Simulation summary

Crystal & Case & Method & Remark & Result \\
\hline
clean (010) face of orthorhombic NiSi (Pnma, shortest axis b) & O atom (bonded to C; O-C 1.16 Å) of intact adsorbed Co(CO)3(NO), at a coverage of 0.89/nm² & r2SCAN ΔSCF on r2SCAN+rVV10 geometries & its lab check passed, but had no case like this; the thin slab distorts; the surface is metastable, as it has a lower form; partly dissociated, with a bond stretched by over 18%; a bond of the surface opens & O 1s binding energy (referenced to the Fermi level, calibrated to one measured line) 531.69 eV \\
gas-phase ion-pair formation e⁻ + AlMe2(OiPr) → AlMe2⁺ + OiPr⁻ + e⁻ & - & PBE0-D3(BJ)//ωB97X-D3(BJ) & not checked against measurements & reaction threshold energy from thermochemistry at 0 K 9.37 eV \\
diamond (C) & germanium on a lattice site, electrically neutral & HSE06 hybrid DFT & - & Ge–C distance to the 4 nearest C neighbors 1.77 Å; stretching force constant between germanium and each of its 4 nearest carbon atoms 32.1 eV/Å² \\
gaseous TeH(tBu)⁻ & doublet, in loosely held pieces, anion of: (tert-butyl)hydridotellurium & ωB97X-D3(BJ) & - & zero-point vibrational energy 3.351 eV \\